Computed values

According to PBE+D3(BJ), beta-GaS (-1.5% biaxial strain in the (0001) plane) has a min. optical phonon freq. at Γ (imag. as negative) of 22.21 cm^-1. According to LDA, omega-Ti has a min. optical phonon freq. at Γ (imag. as negative) of 133.5 cm^-1. According to PET-OMat-S (machine-learned potential), Mg3SSeTe (space group Imm2) has a min. optical phonon freq. at Γ (imag. as negative) of 55.27 cm^-1. At the PBE level, HfZrSi2O8 (space group I-4m2) shows a min. optical phonon freq. at Γ (imag. as negative) of 135.6 cm^-1. At the PBE level, ZrW2 (space group Fd-3m) (-3.6% biaxial strain in the (001) plane, other dimensions held) shows a min. optical phonon freq. at Γ (imag. as negative) of 134.9 cm^-1. At the r²SCAN level, RbLaS2 (space group R-3m) shows a min. optical phonon freq. at Γ (imag. as negative) of 68.85 cm^-1, an average high-frequency dielectric constant of 4.303, a n_avg (long-wavelength limit, mean over directions) of 2.074 and a birefringence (ne − no) of -0.235. At the PET-MAD-S 1.6+D3(BJ) (machine-learned potential) level, GaAlP2 (space group P3m1) shows a min. optical phonon freq. at Γ (imag. as negative) of 96.04 cm^-1. At the PET-MAD-S 1.6 (machine-learned potential) level, InGa2P2As (space group P3m1) shows a min. optical phonon freq. at Γ (imag. as negative) of 49.95 cm^-1.